A neutral vacant Pd site (Va_Pd) (site 5 of 5) in ZrPd14Bi [P4/mmm] (relative to the pure elements, supercell of 32 atoms) was studied in GGA-PBEsol, where its E_form equals 1.42 eV.
A neutral In-on-Al antisite (site 1 of 3) in In3GaAl3P7 [Imm2] (28-atom cell, from the pure elements) was studied in MACE-MPA-0 (machine-learned potential), where its E_form equals 0.82 eV.
A neutral vacant S site (Va_S) (next to 1 Al, 2 Cr and 1 Zn) in ZnCrAlS4 [Imma] (relative to the pure elements, supercell of 28 atoms) was studied in PET-OMat-S (machine-learned potential), where its E_form equals 3.23 eV.
A neutral Se-on-S antisite (site 3 of 3) in TiPt4S3Se7 [P3m1] (45-atom cell, from the pure elements) was studied in rev-vdW-DF2 (remark: doubtful: it includes the strain energy of another functional's geometry), where its E_form equals 0.26 eV.
A neutral Nb-on-Hf antisite (11-fold site) in Hf6NbSn2 [P31m] (27-atom cell, from the pure elements) was studied in MACE-MPA-0 (machine-learned potential) (remark: doubtful: it relaxed to a cell whose proportions differ from the given one's by over 8%), where its E_form equals 0.65 eV.
Within r²SCAN, a neutral Ni-on-Nb antisite (site 2 of 2) in Nb3Ni5Sb5 [C2] (26-atom cell, from the pure elements) is found to have an E_form of 2.56 eV.
Within HSE, a neutral vacant Al site (Va_Al) (14-fold site) in IrCuAl2 [Cmme] (relative to the pure elements, supercell of 32 atoms) (remark: doubtful: it includes the strain energy of another functional's geometry) is found to have an E_form of 3.14 eV.
A neutral vacant Sn site (Va_Sn) in ordered Sn0.25Ge0.75Te [Pm] (relative to the pure elements, supercell of 32 atoms) was studied in rVV10, where its E_form equals 1.27 eV.
Within rev-vdW-DF2, neutral In on the Al site (In_Al) in CaInAlS4 [Cmcm] (relative to the pure elements, supercell of 28 atoms) (remark: doubtful: it includes the strain energy of another functional's geometry) is found to have an E_form of 1.62 eV.
Within DFT-LDA, a neutral P vacancy (next to 2 Al and 2 In) in In2Al3P2As3 [Cm] (30-atom cell, from the pure elements) (remark: doubtful: it includes the strain energy of another functional's geometry) is found to have an E_form of 3.28 eV.
Within GGA-PBEsol, a neutral vacant Y site (Va_Y) in SrYAgSe3 [P21/m] (relative to the pure elements, supercell of 24 atoms) is found to have an E_form of 7.55 eV.
A neutral B interstitial (B_i) in Hf5Sn3 [P63/mcm] (in the hafnium-rich limit, using a cell of 32 atoms) was studied in GGA-PBEsol, where its E_form equals -2.21 eV.
A neutral Cu interstitial (Cu_i) in In4Ga3N7 [R3m] (relative to the pure elements, supercell of 42 atoms) was studied in vdW-DF2 (remark: doubtful: it includes the strain energy of another functional's geometry), where its E_form equals 4.47 eV.
Neutral Ag on the Cu site (Ag_Cu) (14-fold site) in Ag2Cu3Al8 [Cmmm] (relative to the pure elements, supercell of 26 atoms) was studied in rMS-RPBEl (remark: doubtful: it includes the strain energy of another functional's geometry), where its E_form equals 0.66 eV.
Within HSE, neutral Ga on the Al site (Ga_Al) (13-fold site) in RuGa2Al6 [P31m] (relative to the pure elements, supercell of 27 atoms) (remark: doubtful: it includes the strain energy of another functional's geometry) is found to have an E_form of 0.12 eV.
Within MACE-MPA-0 (machine-learned potential), a neutral vacant Sc site (Va_Sc) (site 1 of 2) in Sc2S3 [C2/c] (in the scandium-rich limit, using a cell of 30 atoms) is found to have an E_form of 7.07 eV.
Neutral Au on the Ta site (Au_Ta) in TaAu2Cu [P4/mmm] (relative to the pure elements, supercell of 32 atoms) was studied in MACE-MPA-0 (machine-learned potential), where its E_form equals 0.87 eV.
A neutral La vacancy (site 1 of 2) in SrLa2HfO6 [R3] (40-atom cell, from the pure elements) was studied in r2SCAN+rVV10, where its E_form equals 12.58 eV.
A neutral vacant P site (Va_P) (site 2 of 3) in In5AlP3Sb3 [Cm] (relative to the pure elements, supercell of 36 atoms) was studied in optPBE-vdW (remark: doubtful: it includes the strain energy of another functional's geometry), where its E_form equals 1.47 eV.
A neutral N interstitial (N_i) in NbVB [I4/mmm] (relative to the pure elements, supercell of 30 atoms) was studied in AM05 (remark: doubtful: it includes the strain energy of another functional's geometry), where its E_form equals 0.30 eV.
A neutral vacant Zn site (Va_Zn) (site 2 of 2) in HfRh4NiZn2 [P4/mmm] (relative to the pure elements, supercell of 32 atoms) was studied in r²SCAN, where its E_form equals 3.19 eV.
Neutral Zn on the Ag site (Zn_Ag) (14-fold site) in RhAg3Zn4 [P4/mmm] (relative to the pure elements, supercell of 32 atoms) was studied in MACE-MPA-0 (machine-learned potential), where its E_form equals 0.05 eV.
Within PET-OMAD-S (machine-learned potential), neutral Pd on the Au site (Pd_Au) in Pd5Au2Cu [I4/mmm] (relative to the pure elements, supercell of 32 atoms) is found to have an E_form of 0.20 eV.
Within PET-MAD-S 1.6 (machine-learned potential), a neutral V-on-Al antisite in Zr2VAl3 [R-3m] (24-atom cell, from the pure elements) is found to have an E_form of 1.00 eV.